Simulation summary

r²SCAN gives ScIn2N3 [P3m1] (remark: doubtful) a hole eff. mass (directional harmonic avg.) of 0.728 m_e.
GGA-PBEsol gives the (001) surface of Nb8Ir [Fmmm] (13.7 Å film) a work function φ of 4.63 eV.
GGA-PBEsol gives the (10-10) surface plane of URhIn intermetallic [P-62m, hexagonal] (12.3 Å film) an electronic density of states near the Fermi level (within about 0.2 eV) of 2.167 states/eV per atom, a DOS spin polarization near EF of 61.11 % and a maximum local spin moment of 1.956 μ_B.
SevenNet-0 (machine-learned potential) gives cobalt hafnium zirconium silicide (Co₆HfZr₂Si₆) [Fmmm, orthorhombic] a K0 of 174 GPa.
SCAN+rVV10 gives a neutral missing Cu atom (V_Cu) (site 2 of 2) in SrNiCu₂ intermetallic [R3m, rhombohedral] (32-atom cell) an electronic density of states near the Fermi level (within about 0.4 eV) of 0.516 states/eV per atom.
HSE06 predicts that a neutral missing La atom (V_La) in LaTa₂Ir₂ intermetallic [I4/mmm, tetragonal] (25-atom cell) has an electronic density of states near the Fermi level (within about 0.4 eV) of 0.522 states/eV per atom.
PET-OMAD-S (machine-learned potential) gives copper aluminum germanide (Cu₁₂AlGe₃) [Im-3m, cubic] a volume per atom of 12.2 A^3/atom.
r²SCAN gives K at the Ba position (K_Ba) (14-fold site) in Ba₄SrInAl₅ intermetallic [P-6m2, hexagonal] (1 in 12) (remark: doubtful) a substitutional energy of 1.05 eV.